DFT results

Ga1 Rh4 Sc2 Zn1 (space group P4/mmm, tetragonal) | r²SCAN | vibrational free energy (50 K) 32 meV/atom | vibrational free energy (100 K) 29 meV/atom | vibrational free energy (200 K) 12 meV/atom | vibrational free energy (298 K) -16 meV/atom | vibrational free energy (600 K) -145 meV/atom | vibrational free energy (1000 K) -374 meV/atom
A15 Ta3Sn, T = 600 K | r²SCAN | cubic forces at classical thermal displacements percent of harmonic 19 | four phonon percent of heat carrying phonons scattering 20 | tunnelling percent of conductivity 9
O5 Pr2 Ti1 (space group Pnma, orthorhombic), T = 600 K | r²SCAN | median free path (heat carriers) 15 nm | median speed (heat carriers) 2.9 km/s | median lifetime (heat carriers) 5.1 ps
ZnMoO4 (space group P2/c), at 600 K | r²SCAN | frequency below which heat is carried in 100 nm grains (50%) 105 cm-1 | frequency below which heat is carried in 100 nm grains (90%) 704 cm-1
LaSbO4 (space group P21/c), holes | HSE06+SOC | Seebeck coefficient at 300 K (doping 1e+18 per cm³) 620 μV/K | Seebeck coefficient at 300 K (doping 1e+19 per cm³) 424 μV/K | Seebeck coefficient at 300 K (doping 1e+20 per cm³) 246 μV/K | Seebeck coefficient at 300 K (doping 1e+21 per cm³) 129 μV/K
lithium trihydrogen selenite (Li(H2SeO3)(HSeO3)) (space group Pc, monoclinic) | r²SCAN (remark: signs depend on the cell's orientation) | piezoelectric strain coefficient (d31) 0.4 pC/N | piezoelectric strain coefficient (d32) -1.7 pC/N | piezoelectric strain coefficient (d33) 1.5 pC/N | piezoelectric strain coefficient (d35) -7.2 pC/N
Ag2 S2 Sn1 Te2 Zn1 (space group Fmm2, orthorhombic) | HSE06+SOC | undoped conductivity over relaxation time (300 K) 0.014 ×10¹⁸ per Ω m s | undoped conductivity over relaxation time (600 K) 0.41 ×10¹⁸ per Ω m s | undoped conductivity over relaxation time (900 K) 1.6 ×10¹⁸ per Ω m s
Li4Al3Ge3O12I (space group P-43n) | r²SCAN | rms displacement along one axis at 0 K (Li) 0.088 Å | rms displacement along one axis at 0 K (Al) 0.045 Å | rms displacement along one axis at 0 K (Ge) 0.037 Å | rms displacement along one axis at 0 K (O) 0.058 Å | rms displacement along one axis at 0 K (I) 0.049 Å
strontium yttrium oxide (SrY2O4) (space group Cmcm, orthorhombic), mobile electrons | HSE06+SOC | Seebeck coefficient at 600 K (doping 1e+18 per cm³) -549 μV/K | Seebeck coefficient at 600 K (doping 1e+19 per cm³) -352 μV/K | Seebeck coefficient at 600 K (doping 1e+20 per cm³) -167 μV/K | Seebeck coefficient at 600 K (doping 1e+21 per cm³) -48 μV/K
NaH2PO4·H2O (space group Pna2_1, orthorhombic) | r²SCAN | electronic permittivity 2.20 | ionic permittivity 2.96 | refractive index 1.48 | birefringence 0.033 | reflectance below the gap 0.038 | electronic polarisability 7.42 Å³ per formula unit; vs experimental value: refractive index = 1.456; NaPO3(H2O)2 (triclinic): size of the birefringence = 0.009 (at 589 nm)
Nb3 O6 Zr1 (space group R-3, rhombohedral), T = 600 K | r²SCAN | lattice thermal conductivity (a) 5.3 W/(m K) | lattice thermal conductivity (b) 5.3 W/(m K) | lattice thermal conductivity (c) 6.2 W/(m K)
BiSbSe3 (space group Pnma) | r2SCAN+rVV10 | rms displacement along one axis at 0 K (Bi) 0.039 Å | rms displacement along one axis at 0 K (Sb) 0.044 Å | rms displacement along one axis at 0 K (Se) 0.047 Å
N2 S3 Y4 (space group C2/m, monoclinic) | r²SCAN | highest polar longitudinal frequency 703 cm-1
Ge1 O4 V1 (space group Cmmm, orthorhombic) | r2SCAN+U | rms displacement along one axis at 298 K (Ge) 0.053 Å | rms displacement along one axis at 298 K (V) 0.056 Å | rms displacement along one axis at 298 K (O) 0.064 Å
K1 Pr1 S4 Si1 (space group P2_1, monoclinic) | r2SCAN and r2SCAN+rVV10 | electronic permittivity 4.41 | ionic permittivity 5.20 | refractive index 2.10 | birefringence 0.256 | reflectance below the gap 0.126 | electronic polarisability 22.4 Å³ per formula unit
SrGaSbO (space group P63mc), holes | HSE06+SOC | Seebeck coefficient at 600 K (doping 1e+18 per cm³) 473 μV/K | Seebeck coefficient at 600 K (doping 1e+19 per cm³) 279 μV/K | Seebeck coefficient at 600 K (doping 1e+20 per cm³) 111 μV/K